Calculated properties

Formula; Case; Functional; Remark; N 1s XPS peak position on a binding-energy scale zeroed at the adsorbate-free surface's vacuum level and calibrated with one measured line [eV]
hydroxylated α-Al2O3(0001) termination with 15.3 μ-OH/nm²; "N atom (in C6H17HfN2O; bonded to 2 C and Hf; one of 2 alike) of the adsorbed product of the step O-Hf(NEtMe)3* + H2O → O-Hf(NEtMe)2(OH)* + HNEtMe (earlier: Hf(NEtMe)4 binds at O-H and loses NEtMe as HNEtMe), coverage 0.73 per nm²"; HSE06 ΔSCF on r2SCAN+rVV10 geometries; "its lab check passed, but had no case like this; the product may have lower forms"; 401.42
α-cristobalite SiO2(101) with 4.9 Q³ silanols/nm²; "N atom (in C4H12N, which has no bond to the surface; bonded to 2 H and 2 C; donating 2 H bonds to O) of reacted HNEt2 (turned into C4H12N (with H from the slab, with no bond to the surface)), coverage 0.61 per nm²"; PBEsol ΔSCF on r2SCAN+rVV10 geometries; "its lab check passed, but had no case like this; other products may be lower"; 406.73